## Si (Fd-3m), Pd on Si's site at the 90° Shockley partial, Burgers vector 1/6⟨112⟩, line along ⟨110⟩, glide plane (111), core structure: glide set, with the single-period reconstruction, one defect per 15.4 Å of line
dielectric-dependent r2SCAN hybrid on r2SCAN geometries results
remark: the same calculation in r2SCAN missed its lab check
binding energy to the dislocation in charge state 0 (positive = attractive): 1.82 eV

## SiC (F-43m), B on C's site at the C core of the 90° Shockley partial, Burgers vector 1/6⟨112⟩, line along ⟨110⟩, glide plane (111), core structure: glide set, with the double-period reconstruction, one defect per 12.3 Å of line
dielectric-dependent r2SCAN hybrid on r2SCAN geometries results
remark: the same calculation in r2SCAN missed its lab check in Si
segregation energy from the bulk (charge state -1) to the dislocation core (charge state 0), Fermi level at mid-gap, sign chosen so that positive means attraction: 1.64 eV

## hexagonal gallium(III) nitride (No. 186), Ca substituting for Ga at an a-type threading edge dislocation (TED), Burgers vector 1/3⟨11-20⟩, line along [0001], glide plane (1-100), core structure: 8 ring, one defect per 10.4 Å of line
r2SCAN results
remark: this method missed its lab check in Si; the clean core has a lower form, which was corrected for; the core shifts or is rebuilt, so it depends on the defects' spacing
dislocation binding energy for a Fermi level 0.5 eV above the valence band maximum, positive if attractive: 3.21 eV
dislocation binding energy for a Fermi level 2.03 eV above the valence band maximum, positive if attractive: 3.01 eV

## cubic gallium(III) arsenide (No. 216), interstitial Zn at the core of the pure-edge Lomer dislocation with As core atoms, Burgers vector 1/2⟨110⟩, line along ⟨110⟩, glide plane (001), core structure: 5/7 ring, one defect per 16.0 Å of line
HSE06 on r2SCAN geometries results
remark: the same calculation in r2SCAN missed its lab check in Si; may be much too strong, as the cell's other dislocations add to the shear; the crystal between the cell's cores is strongly sheared
E_bind to the dislocation, positive when bound, EF at 47% of Eg from the valence band maximum, q_core = 0 and q_bulk = +2: 1.20 eV
binding energy to the dislocation in charge state 0 (positive = attractive): 1.49 eV